First-principles data

Within DFT-PBEsol, Fe2O3 in R-3c (+1.6% biaxial strain in the (0001) plane, other dimensions held) (remark: doubtful: the run may have ended in a false, metastable or unconverged electronic or spin state) is found to have a calculated band gap Eg of 0.00 eV. In experiments on unstrained Fe2O3 (α, R-3c), the band gap is 2.2 eV (pure).
Within PBE+U, CsFe2O3 in C2/m is found to have a V/N of 18.9 Å³/atom.
HfZrTi₄N₆ in C2/m, monoclinic (+0.8% strain applied along the [001] axis) was studied in DFT-r2SCAN, where its V/N equals 10.3 Å³/atom.
Within DFT-PBE, CdZnSSe in P3m1, trigonal is found to have a V/N of 24.8 Å³/atom.